Calculated properties

Task: estimate the PET-OMat-S (machine-learned potential) result for LiCd2 (No. 191).
Answer: elastic tensor component C44 4.59 GPa, Poisson's ratio (Voigt–Reuss–Hill average) 0.353, vL (polycrystal) 2.961 km s⁻¹, transverse sound velocity vt of the polycrystalline aggregate 1.410 km s⁻¹ and ΘD (elastic) 170.5 K

Q: What does DFT (PBEsol) give for KGaSe2 (No. 122)?
A: The elastic tensor component C44 is 13.46 GPa.